| Crystal | Space group | System | Theory | Result | lab value |
|---|---|---|---|---|---|
| Li2CaGe | Fm-3m | - | PBE | density 2.89 g/cm³; energy above competing phases 2 meV/atom; cohesive energy 2.64 eV/atom; states at Fermi level 0.02 per eV per atom | - |
| YZrO2N | Pnma | - | r2SCAN | density 5.73 g/cm³; cohesive energy 7.09 eV/atom | - |
| hexagonal Ta3CN | P63mc | - | r2SCAN | density 15.18 g/cm³; energy above competing phases 115 meV/atom; cohesive energy 8.10 eV/atom; states at Fermi level 0.14 per eV per atom | - |
| tetragonal Te | I41/amd | - | PBE | density 6.59 g/cm³; energy above competing phases 218 meV/atom; cohesive energy 2.20 eV/atom; states at Fermi level 0.72 per eV per atom | Te (P3121): density = 6.232 g/cm³ (298 K), cohesive energy = 196.7 kJ/mol (standard enthalpy of atomisation) |
| β-GaO(OH) | - | - | r2SCAN | density 5.41 g/cm³; energy above competing phases 14 meV/atom; cohesive energy 4.42 eV/atom | GaO(OH) (orthorhombic, Pnma): density = 5.2 g/cm³ |
| ilmenite-type MnVO3 | P-1 | - | r2SCAN+U | density 4.81 g/cm³; energy above competing phases 12 meV/atom | - |
| KRh3Pb2 | P6/mmm | - | r2SCAN | density 9.48 g/cm³; cohesive energy 3.75 eV/atom; states at Fermi level 0.61 per eV per atom | - |
| trigonal Bi2MnO6 | P-31m | - | r2SCAN+rVV10 | density 8.49 g/cm³; energy above competing phases 329 meV/atom; cohesive energy 4.03 eV/atom; states at Fermi level 0.26 per eV per atom | - |
| triclinic InSiI5 | P-1 | - | r2SCAN+rVV10 | density 4.31 g/cm³; energy above competing phases 65 meV/atom; cohesive energy 2.54 eV/atom | - |
| Al3AsP2 | Cmc21 | - | r2SCAN | density 2.84 g/cm³; energy above competing phases 7 meV/atom; cohesive energy 4.11 eV/atom | - |
| rhombohedral Nb6Ni7 | R-3m | - | PBE | density 8.86 g/cm³; energy above competing phases 20 meV/atom; cohesive energy 6.02 eV/atom; states at Fermi level 1.13 per eV per atom | - |
| Li2Y3Mg | R-3m | no spin | r2SCAN | density 3.11 g/cm³; cohesive energy 2.76 eV/atom; states at Fermi level 1.441 per eV per atom | - |